Simulation summary

Q: What does HSE06 give for MnFe2Co (R-3m, #166)?
A: The volume is 13.4 Å³ per atom.

Task: estimate the PBEsol result for NbMo2Ir (Ama2, #40).
Answer: lattice constant a 4.994 Å, lattice constant b 7.082 Å, lattice constant c 7.051 Å, density 12.70 g/cm³ and mean distance to the nearest neighbour 2.565 Å

Task: estimate the r2SCAN result for Ta3Mo5 (Im-3m, #229).
Answer: formation energy -0.16 eV per atom

Task: estimate the HSE06 result for InAl4P2As3 (R3m, #160).
Answer: computed band gap 1.40 eV